{"formula": "M'-yttrium tantalate", "case": "neutral point defect H_i, 24-atom cell, from the pure elements", "xc": "r2SCAN", "remark": "doubtful: it includes the strain energy of another functional's geometry", "E_form [eV]": 2.30}